{"compound": "amorphous indium-gallium oxide (1:2 In:Ga)", "system": "Ga atom (neighbours O at 1.81, 1.82, 1.84 and 1.92 Å; nearest metal Ga at 2.91 Å; 2.51 Å from the defect) at interstitial H (charge +1; as a hydroxyl; nearest metals Ga at 2.5 Å, In at 2.6 Å, Ga at 2.7 Å, Ga at 2.8 Å and In at 3.2 Å)", "method": "LAK ΔSCF on r²SCAN geometries", "remark": "not checked against measurements; a learned potential made the glass; without the cell's charged background, about 0.2 eV higher per unit of positive charge", "Ga 2p BE shift vs. mean Ga BE of the defect-free film [eV]": 0.37}
{"compound": "amorphous indium-gallium oxide (2:1 In:Ga)", "system": "Ga atom (with a share of the trapped electrons; neighbours O at 1.90, 1.97 and 1.97 Å; nearest metal In at 3.06 Å; 1.5 Å from the defect) at an O vacancy (charge 0; the missing O was bonded to 2 In and 1 Ga; nearest metals Ga at 1.5 Å, In at 1.9 Å, In at 2.4 Å, In at 3.2 Å and Ga at 3.3 Å)", "method": "HSE06 ΔSCF on r²SCAN geometries", "remark": "not checked against measurements; a learned potential made the glass", "Ga 2p BE shift vs. mean Ga BE of the defect-free film [eV]": -0.40}
{"compound": "amorphous Ga-Zn oxide (Ga:Zn = 5:1)", "system": "nearest metal to an H on metal at an O vacancy holding two H (charge 0)", "method": "HSE06 ΔSCF on r²SCAN geometries", "remark": "not checked against measurements; a learned potential made the glass; some sites include a lasting rearrangement of the glass", "mean Ga 2p binding-energy shift of the 6 sites coordinated by 4 O and 1 H, referenced to the mean for Ga in the defect-free film [eV]": -0.26}
{"compound": "amorphous gallium-zinc oxide (1:1 Ga:Zn)", "system": "Ga atom (with a share of the trapped electrons; neighbours O at 1.87, 1.89 and 1.90 Å; nearest metal Ga at 2.54 Å; 1.51 Å from the defect) at an O vacancy (charge 0; the missing O was bonded to 3 Ga; nearest metals Ga at 1.5 Å, Ga at 1.9 Å, Ga at 2.1 Å, Zn at 3.2 Å and Zn at 3.6 Å)", "method": "r²SCAN ΔSCF", "remark": "not checked against measurements; a learned potential made the glass; includes a lasting rearrangement of the glass", "Ga 2p BE shift vs. mean Ga BE of the defect-free film [eV]": -0.58}
{"compound": "glassy Ga₂O₃", "system": "Ga atom (with a share of the trapped electrons; neighbours O at 2.11, 2.17 and 2.18 Å; nearest metal Ga at 3.08 Å; 3.15 Å from the defect) at interstitial H (charge -1; as a hydroxyl; nearest metals Ga at 2.5 Å, Ga at 2.6 Å, Ga at 2.9 Å, Ga at 3.2 Å and Ga at 3.2 Å)", "method": "r²SCAN ΔSCF", "remark": "not checked against measurements; a learned potential made the glass; it may ionize in a larger cell; metals trap two of the electrons; without the cell's charged background, about 0.2 eV higher per unit of positive charge", "Ga 2p BE shift vs. mean Ga BE of the defect-free film [eV]": -1.69}
{"compound": "AlAs grown pseudomorphically on GaAs(001)", "system": "Ga atom (bonded to 4 As at 2.46 Å; 7.8 Å into the GaAs from the interface) in a stack", "method": "PBEsol ΔSCF on HSE06 geometries", "remark": "atoms' shifts narrowly missed their lab check; one small model of the interface", "gallium 2p binding energy minus its average over the interior of the GaAs [eV]": 0.00, "initial-state Ga 2p binding-energy shift with respect to the average line position in the GaAs interior [eV]": 0.00, "ΔBE(Ga 2p) from final-state screening (vs. GaAs interior average) [eV]": 0.00}
{"compound": "amorphous Ga-Zn oxide (Ga:Zn = 2:1)", "system": "Ga atom (neighbours O at 1.83, 1.84, 1.88 and 1.92 Å; nearest metal Ga at 3.09 Å; 2.63 Å from the defect) at an O vacancy (charge +2; the missing O was bonded to 2 Ga and 1 Zn; nearest metals Ga at 2.3 Å, Ga at 2.5 Å, Ga at 2.6 Å, Zn at 3.1 Å and Ga at 3.4 Å)", "method": "HSE06 ΔSCF on r²SCAN geometries", "remark": "not checked against measurements; a learned potential made the glass; without the cell's charged background, about 0.2 eV higher per unit of positive charge", "Ga 2p BE shift vs. mean Ga BE of the defect-free film [eV]": 0.50}
{"compound": "amorphous In-Ga-Zn oxide (In:Ga:Zn = 3:1:1)", "system": "Ga atom (neighbours O at 1.82, 1.83 and 1.84 Å; H at 1.59 Å; nearest metal In at 2.84 Å; 1.59 Å from the defect) at an O vacancy holding one H (charge +1; as H on metal; the missing O was bonded to 2 In, 1 Ga and 1 Zn; nearest metals Ga at 1.8 Å, Zn at 2.3 Å, In at 2.6 Å, In at 2.9 Å and In at 3.1 Å)", "method": "LAK ΔSCF on r²SCAN geometries", "remark": "not checked against measurements; a learned potential made the glass; without the cell's charged background, about 0.2 eV higher per unit of positive charge", "Ga 2p BE shift vs. mean Ga BE of the defect-free film [eV]": -0.14}
{"compound": "amorphous 2:3:1 indium-gallium-zinc oxide", "system": "Ga atom (neighbours O at 1.83, 1.84 and 1.95 Å; H at 1.52 Å; nearest metal In at 3.11 Å; 1.52 Å from the defect) at an O vacancy holding two H (charge 0; as two H on metals; the missing O was bonded to 2 In and 2 Ga; nearest metals Ga at 2.2 Å, In at 2.3 Å, In at 2.4 Å, Ga at 2.5 Å and In at 3.4 Å)", "method": "HSE06 ΔSCF on r²SCAN geometries", "remark": "not checked against measurements; a learned potential made the glass", "Ga 2p BE shift vs. mean Ga BE of the defect-free film [eV]": -0.10}
{"compound": "amorphous 1:4:1 indium-gallium-zinc oxide", "system": "nearest metal to an H on metal at an O vacancy holding two H (charge +2)", "method": "r²SCAN ΔSCF", "remark": "not checked against measurements; a learned potential made the glass; without the cell's charged background, about 0.2 eV higher per unit of positive charge; some sites include a lasting rearrangement of the glass", "average Ga 2p binding energy shift for 7 sites occupied by Ga, with respect to the Ga average in the defect-free film [eV]": 0.10, "min. ΔBE(Ga 2p) (7 Ga sites, vs. mean Ga BE of the defect-free film) [eV]": -0.31, "highest gallium 2p binding-energy shift among the 7 sites occupied by gallium, with that element's mean in the defect-free film taken as zero [eV]": 0.46}
{"compound": "GaAs", "system": "Ga_As-Ga_As pair, charge -2, atom: Ga with 4 Ga at 2.37 to 2.50 Å, part of the defect", "method": "r²SCAN ΔSCF", "remark": "such values missed their lab check, which had only other elements; one k-point can split like atoms by about 0.3 eV; less sure, as charge may have moved towards the hole", "Ga 2p core-electron binding energy shift (ΔCEBE) relative to the pristine lattice [eV]": -1.66, "core-hole screening component of the gallium 2p XPS chemical shift vs. the defect-free crystal [eV]": -0.41}
{"compound": "amorphous InGaZnO4 of low density (5.53 g/cm³)", "system": "metal with a share of the trapped electrons at an O vacancy holding one H (charge -1; with two electrons trapped on metals)", "method": "HSE06 ΔSCF on r²SCAN geometries", "remark": "not checked against measurements; a learned potential made the glass; without the cell's charged background, about 0.2 eV higher per unit of positive charge; some sites may ionize in a larger cell; some sites include a lasting rearrangement of the glass; most sites are probably less stable than at charge +1", "average Ga 2p binding energy shift for 5 sites occupied by Ga, with respect to the Ga average in the defect-free film [eV]": -0.89, "min. ΔBE(Ga 2p) (5 Ga sites, vs. mean Ga BE of the defect-free film) [eV]": -1.29, "highest gallium 2p binding-energy shift among the 5 sites occupied by gallium, with that element's mean in the defect-free film taken as zero [eV]": -0.46}
{"compound": "amorphous HfO2 on amorphous InGa3Zn2O8", "system": "Ga atom (bonded to 4 O at 1.79 to 1.92 Å; 2.3 Å from the defect's centre; 2.0 Å into the amorphous InGa3Zn2O8 from the interface) at an O vacancy with added 2 F (charge 0; 2.4 Å into the amorphous InGa3Zn2O8 from the interface) in a stack", "method": "PBEsol ΔSCF on HSE06 geometries", "remark": "atoms' shifts narrowly missed their lab check; one small model of the interface", "EB(Ga 2p, with defect) − EB(Ga 2p, same atom without defect) [eV]": 0.32, "Ga 2p binding-energy shift excluding final-state screening, vs. the same atom with no defect [eV]": 0.31, "final-state component of the Ga 2p CLS vs. the same atom in the defect-free cell [eV]": 0.01}
{"compound": "amorphous 5:1:6 indium-gallium-zinc oxide", "system": "Ga atom (neighbours O at 1.79, 1.81, 1.89 and 1.92 Å; nearest metal Zn at 2.66 Å), quenched, defect-free, sample ID 6", "method": "r²SCAN ΔSCF", "remark": "not checked against measurements; a learned potential made the glass", "Ga 2p BE shift vs. mean Ga BE of the defect-free film [eV]": -0.19}
{"compound": "amorphous 3:2:1 indium-gallium-zinc oxide", "system": "Ga atom (with a share of the trapped electrons; neighbours O at 1.85, 1.94, 2.00 and 2.08 Å; nearest metal In at 2.89 Å; 1.77 Å from the defect) at an O vacancy (charge 0; the missing O was bonded to 2 In, 1 Ga and 1 Zn; nearest metals In at 1.7 Å, Ga at 1.8 Å, Zn at 2.2 Å, In at 2.4 Å and In at 3.4 Å)", "method": "LAK ΔSCF on r²SCAN geometries", "remark": "not checked against measurements; a learned potential made the glass", "Ga 2p BE shift vs. mean Ga BE of the defect-free film [eV]": -0.38}
{"compound": "amorphous indium-gallium oxide (1:5 In:Ga)", "system": "Ga atom (neighbours O at 1.81, 1.81, 1.83 and 1.91 Å; nearest metal Ga at 2.83 Å), quenched, defect-free, sample ID 6", "method": "r²SCAN ΔSCF", "remark": "not checked against measurements; a learned potential made the glass", "Ga 2p BE shift vs. mean Ga BE of the defect-free film [eV]": -0.12}
{"compound": "baddeleyite (ZrO₂)", "system": "Hf_Zr-Ga_Zr pair, charge -1, atom: Ga with 6 O at 1.92 to 2.24 Å, part of the defect", "method": "PBEsol ΔSCF on r²SCAN geometries", "remark": "such values missed their lab check, which had only other elements", "Ga 2p core-level shift with respect to Ga_Zr in the -1 charge state [eV]": 0.01}
{"compound": "amorphous indium-gallium oxide (3:1 In:Ga)", "system": "Ga atom (neighbours O at 1.86, 1.93, 1.94, 1.97 and 2.01 Å; nearest metal Ga at 3.13 Å), quenched, defect-free, sample ID 5", "method": "HSE06 ΔSCF on r²SCAN geometries", "remark": "not checked against measurements; a learned potential made the glass", "Ga 2p BE shift vs. mean Ga BE of the defect-free film [eV]": -0.36}
{"compound": "amorphous In-Ga-Zn oxide (In:Ga:Zn = 2:1:1)", "system": "Ga atom (with a share of the trapped electrons; neighbours O at 1.85, 1.90 and 1.94 Å; nearest metal In at 2.61 Å; 1.68 Å from the defect) at an O vacancy (charge 0; the missing O was bonded to 1 In and 2 Ga; nearest metals In at 1.6 Å, Ga at 1.7 Å, Ga at 2.2 Å, Zn at 3.4 Å and Zn at 3.5 Å)", "method": "HSE06 ΔSCF on r²SCAN geometries", "remark": "not checked against measurements; a learned potential made the glass", "Ga 2p BE shift vs. mean Ga BE of the defect-free film [eV]": -0.81}
{"compound": "amorphous InGaZnO₄ with an amorphous SiO₂ overlayer", "system": "Ga atom (bonded to 4 O at 1.81 to 2.00 Å; 2.6 Å from the defect's centre; 4.6 Å into the amorphous InGaZnO4 from the interface) at a Ga vacancy with added 2 H (charge +1; 2.1 Å into the amorphous InGaZnO4 from the interface) in a stack", "method": "PBEsol ΔSCF on HSE06 geometries", "remark": "atoms' shifts narrowly missed their lab check; one small model of the interface; includes a wider rearrangement of the stack; an unsure alignment; atoms move off their sites", "EB − ⟨EB⟩ for Ga 2p (average taken inside the amorphous InGaZnO₄ without the defect) [eV]": 0.83, "ΔE_init(Ga 2p) relative to the mean binding energy inside defect-free a-InGaZnO₄ [eV]": 0.88, "total minus initial-state Ga 2p BE shift, both measured from the mean line inside the amorphous InGaZnO₄ with the defect absent [eV]": -0.05}
{"compound": "amorphous 1:3:6 indium-gallium-zinc oxide", "system": "Ga atom (neighbours O at 1.82, 1.83 and 1.88 Å; H at 1.61 Å; nearest metal Zn at 2.91 Å; 1.61 Å from the defect) at an O vacancy holding two H (charge 0; as two H on metals; the missing O was bonded to 1 Ga and 3 Zn; nearest metals Ga at 1.6 Å, Zn at 2.1 Å, Zn at 2.2 Å, Zn at 2.7 Å and Zn at 3.4 Å)", "method": "LAK ΔSCF on r²SCAN geometries", "remark": "not checked against measurements; a learned potential made the glass", "Ga 2p BE shift vs. mean Ga BE of the defect-free film [eV]": 0.09}
{"compound": "amorphous indium-gallium oxide (1:1 In:Ga)", "system": "Ga atom (with a share of the trapped electrons; neighbours O at 1.91, 1.95 and 2.02 Å; nearest metal In at 2.67 Å; 4.46 Å from the defect) at interstitial H (charge -1; as a hydroxyl; nearest metals Ga at 2.3 Å, Ga at 2.5 Å, In at 2.5 Å, In at 3.2 Å and In at 3.2 Å)", "method": "LAK ΔSCF on r²SCAN geometries", "remark": "not checked against measurements; a learned potential made the glass; metals trap two of the electrons, and in HSE06 such forms are almost never as stable as charge +1; includes a lasting rearrangement of the glass; without the cell's charged background, about 0.2 eV higher per unit of positive charge", "Ga 2p BE shift vs. mean Ga BE of the defect-free film [eV]": -0.47}
{"compound": "alpha-Al₂O₃", "space_group": "R3̄c, #167", "system": "Hf_Al-Ga_Al pair, charge +1, atom: Ga with 6 O at 1.88 to 2.11 Å, part of the defect", "method": "PBEsol ΔSCF on r²SCAN geometries", "remark": "such values missed their lab check, which had only other elements", "Ga 2p core-level shift with respect to Ga_Al in the 0 charge state [eV]": 0.56}
{"compound": "amorphous 4:1:1 indium-gallium-zinc oxide", "system": "Ga atom (with a share of the trapped electrons; neighbours O at 1.94, 1.95, 1.97 and 2.19 Å; nearest metal In at 2.81 Å; 1.69 Å from the defect) at an O vacancy with one H 2.6 Å away (charge -1; as H on metal; the missing O was bonded to 3 In and 1 Zn; the metals nearest to the vacant site are Ga at 1.7 Å, In at 1.7 Å, In at 2.5 Å, In at 2.9 Å and Zn at 3.2 Å)", "method": "LAK ΔSCF on r²SCAN geometries", "remark": "not checked against measurements; a learned potential made the glass; metals trap two of the electrons, and in HSE06 such forms are almost never as stable as charge +1; without the cell's charged background, about 0.2 eV higher per unit of positive charge", "Ga 2p BE shift vs. mean Ga BE of the defect-free film [eV]": -0.45}
{"compound": "SiO2 on the polar faces of GaN", "system": "Ga atom (bonded to 3 N at 1.93 to 1.99 Å and 1 O at 1.96 Å; bonded to the added O; 0.8 Å into the GaN from the interface at the Ga face (0001) of GaN) at a Ga dangling bond (backed by three N) with added O (charge -1; 0.2 Å into the GaN from the interface at the Ga face (0001) of GaN) in a stack", "method": "PBEsol ΔSCF on HSE06 geometries", "remark": "atoms' shifts narrowly missed their lab check; one small model of the interface", "EB(Ga 2p, with defect) − EB(Ga 2p, same atom without defect) [eV]": 0.09, "Ga 2p binding-energy shift excluding final-state screening, vs. the same atom with no defect [eV]": -0.08, "final-state component of the Ga 2p CLS vs. the same atom in the defect-free cell [eV]": 0.17}